Simulation summary

[ScCl(OH)(H₂O)₄]⁺ cation in water, octahedral, spin multiplicity 1 by ωB97M-V/SMD//B3LYP-D4 with no outer waters → highest occupied orbital eigenvalue ε_H -10.415 eV, LUMO energy (may be a diffuse state) 0.378 eV, solvation energy from a continuum solvent model -430.5 kJ mol⁻¹, dipole moment about the center of mass 19.14 D
aqueous [Cu(C3H3NS)(H2O)5]²⁺, octahedral, doublet, ligand bound by 1 ring N; ligand, in any protonation state: thiazole by ωB97M-V/SMD//B3LYP-D4 with no outer waters → highest occupied orbital eigenvalue ε_H -9.962 eV, LUMO energy (may be a diffuse state) -1.018 eV, solvation energy from a continuum solvent model -826.5 kJ mol⁻¹, dipole moment about the center of mass 12.48 D
aqueous-phase [Ta(HPO₄)(OH)₃(H₂O)₂], distorted octahedral, singlet, ligand bound by 1 phosphoryl O, protonated at phosphoryl O; ligand, in any protonation state: phosphate by ωB97M-V/SMD//B3LYP-D4 with no outer waters → highest occupied orbital eigenvalue ε_H -10.511 eV, LUMO energy (may be a diffuse state) 0.632 eV, solvation energy from a continuum solvent model -236.1 kJ mol⁻¹, magnitude of the dipole moment 17.95 D
[In(C₄H₁₃N₃)(H₂O)₃]3+ in water, distorted octahedral, singlet, ligand bound by 3 amine N; ligand, in any protonation state: diethylenetriamine by ωB97M-V/SMD//B3LYP-D4 with no outer waters → highest occupied orbital eigenvalue ε_H -10.885 eV, LUMO energy (may be a diffuse state) 0.019 eV, solvation energy from a continuum solvent model -1759.2 kJ mol⁻¹, dipole moment about the center of mass 6.90 D
aqueous [Sn(H2PO4)(OH)3(H2O)2], octahedral, singlet, ligand bound by 1 phosphoryl O, protonated at phosphoryl O ×2; ligand, in any protonation state: phosphate by ωB97M-V/SMD//B3LYP-D4 with no outer waters → highest occupied orbital eigenvalue ε_H -10.887 eV, LUMO energy (may be a diffuse state) 0.116 eV, solvation energy from a continuum solvent model -288.1 kJ mol⁻¹, magnitude of the dipole moment 26.44 D
dication [Pt(NH₂OH)(H₂O)₃]²⁺ in water, square planar, singlet, ligand bound by 1 amine N, protonated at O on N; ligand, in any protonation state: hydroxylamine by ωB97M-V/SMD//B3LYP-D4 with no outer waters → highest occupied orbital eigenvalue ε_H -10.201 eV, LUMO energy (may be a diffuse state) 0.258 eV, solvation energy from a continuum solvent model -955.7 kJ mol⁻¹, dipole moment about the center of mass 4.87 D
aqueous [Fe(C6H5O)(H2O)5]²⁺, octahedral, sextet, ligand bound by 1 phenolic O; ligand, in any protonation state: phenolate by ωB97M-V/SMD//B3LYP-D4 with no outer waters (remark: a ligand is largely a radical, so the oxidation state is only formal) → highest occupied orbital eigenvalue ε_H -8.451 eV, LUMO energy (may be a diffuse state) -2.442 eV, solvation energy from a continuum solvent model -820.0 kJ mol⁻¹, dipole moment about the center of mass 17.88 D
aqueous-phase [As(H₃SiO₄)(OH)₂], trigonal pyramidal, singlet, ligand bound by 1 O, protonated at O ×3; ligand, in any protonation state: silicate by ωB97M-V/SMD//B3LYP-D4 with no outer waters → highest occupied orbital eigenvalue ε_H -10.250 eV, LUMO energy (may be a diffuse state) 0.758 eV, solvation energy from a continuum solvent model -113.4 kJ mol⁻¹, magnitude of the dipole moment 9.06 D
aqueous [Ru(NH2OH)(H2O)5]³⁺, octahedral, doublet, ligand bound by 1 amine N, protonated at O on N; ligand, in any protonation state: hydroxylamine by ωB97M-V/SMD//B3LYP-D4 with no outer waters → highest occupied orbital eigenvalue ε_H -10.855 eV, LUMO energy (may be a diffuse state) -1.808 eV, solvation energy from a continuum solvent model -1930.7 kJ mol⁻¹, dipole moment about the center of mass 2.97 D
[Ge(HO₂)(OH)₄]- in aqueous media, trigonal bipyramidal, singlet, ligand bound by 1 O, protonated at O; ligand, in any protonation state: peroxide by ωB97M-V/SMD//B3LYP-D4 with no outer waters → highest occupied orbital eigenvalue ε_H -9.418 eV, LUMO energy (may be a diffuse state) 0.732 eV, solvation energy from a continuum solvent model -286.9 kJ mol⁻¹, dipole moment about the center of mass 3.21 D
aqueous [Ru(OH)(H2O)5]²⁺, octahedral, doublet by ωB97M-V/SMD//B3LYP-D4 with no outer waters → highest occupied orbital eigenvalue ε_H -9.672 eV, LUMO energy (may be a diffuse state) -0.816 eV, solvation energy from a continuum solvent model -991.3 kJ mol⁻¹, dipole moment about the center of mass 8.97 D
aqueous [Ir(OH)2(H2O)4]²⁺, octahedral, doublet by ωB97M-V/SMD//B3LYP-D4 with no outer waters → highest occupied orbital eigenvalue ε_H -10.263 eV, LUMO energy (may be a diffuse state) -2.116 eV, solvation energy from a continuum solvent model -1017.0 kJ mol⁻¹, dipole moment about the center of mass 6.48 D